monoclinic InAl7N8 (indium aluminum nitride) (No. 8), B-for-N substitution, ordered compound, not a random alloy, Wyckoff site 2a, 4 × Al at d_avg = 1.94 Å | r²SCAN with HSE06 band edges (remark: a further charge may be stable) | most positive thermodynamically stable charge state 4 e | lowest stable net charge -2 e
amorphous In-Ga-Zn-O (In:Ga:Zn = 4:2:3), O atom (of a hydroxyl; neighbours In at 2.30 Å (which has 6 O), In at 2.33 Å (5 O), In at 2.33 Å (5 O); H at 0.971 Å; 0.97 Å from the defect) at interstitial H (charge -1; as a hydroxyl; nearest metals Zn at 2.5 Å, In at 2.7 Å, In at 2.7 Å, In at 2.9 Å and Ga at 3.1 Å) | HSE06 ΔSCF on r²SCAN geometries (remark: a learned potential made the glass; it may ionize in a larger cell; metals trap two of the electrons, and in HSE06 such forms are almost never as stable as charge +1; without the cell's charged background, about 0.2 eV higher per unit of positive charge) | O 1s binding energy relative to the average for oxygen in the defect-free film 1.03 eV
4H-SiC, O-for-C substitution complexed with a P-for-Si substitution, 4H polytype, charge +2, spin 1/2, on the hexagonal site of C and the quasi-cubic site of Si, about Cs symmetry, nucleus: C with 4 Si at 1.88 to 1.89 Å, 4.58 Å from the atom with the most spin | HSE06 | smallest-magnitude principal value of the ¹³C hyperfine tensor 9.88 MHz | intermediate-magnitude principal value of the ¹³C hyperfine tensor 10.0 MHz | ¹³C hyperfine principal value Azz (largest in magnitude) 16.1 MHz | core polarisation term of the ¹³C isotropic HFCC -1.96 MHz
Er-doped monoclinic ZrO2 (P21/c) with Er on 18.8% of cation sites and charge-compensating vacancies on 4.69% of O sites, cell and ions relaxed to zero stress, single Zr26Er6O61 SQS cell | r²SCAN+rVV10 (remark: not checked against measurements) | shortest pseudocubic lattice parameter 5.198 Å | intermediate axis length of the pseudocubic unit cell 5.232 Å | longest cell edge in the pseudocubic setting 5.336 Å
tetragonal Hf4NiP (hafnium nickel phosphide) (No. 124), cell and coordinates from the r²SCAN meta-GGA | LAK + Boltzmann transport with a constant mean free path (remark: the same calculation in r2SCAN missed its lab check) | Hall carrier density at 295 K from the absolute value of the average Hall coefficient 1.93 ×10²² cm⁻³ | Hall mobility μH at 295 K per nanometer of mean free path 1.78 cm²/(V s)
HfO2(-111) (monoclinic, hydroxylated, 2.3 terminal OH nm⁻² + 2.3 bridging OH nm⁻²), surface Hf atom (bonded to 7 O; 1.6 Å below the adsorbate-free surface's top heavy atom) beside reacted SiMe3Cl (split into C3H9Si (on O) and Cl (on Hf)), adsorbate coverage of 0.76 per nm² | r²SCAN+rVV10 (remark: other products may be lower) | d_min(Hf–O) 2.05 Å | d_max(Hf–O) 2.27 Å
isolated neutral Cs–W diatomic system, lowest-lying state found, central collision (b = 0), energy in the centre-of-mass frame | scalar-relativistic Hartree-Fock (remark: not checked against measurements) | closest-approach distance at 300 eV 1.026 Å | closest-approach distance at 1000 eV 0.761 Å | closest-approach distance at 3000 eV 0.559 Å
an O vacancy with added 2 F near the interface of amorphous HfO2 on amorphous In3GaZn2O8, 6.4 Å into the amorphous In3GaZn2O8 from interface 1 | r2SCAN (remark: one site in one model; a lower structure may be missing; not checked against measurements) | binding energy relative to 2 separated F interstitials 5.4 Å deep in amorphous In3GaZn2O8 (positive for binding), with the Fermi level at the a-In3GaZn2O8 VBM 0.01 eV | BE (positive if bound) vs. 2 separate interstitial F 5.4 Å into a-In3GaZn2O8, EF at the a-In3GaZn2O8 gap centre 1.62 eV | dissociation energy into 2 separate interstitial F atoms 5.4 Å into amorphous In3GaZn2O8 (positive if bound), Fermi level at the conduction band minimum of amorphous In3GaZn2O8 1.62 eV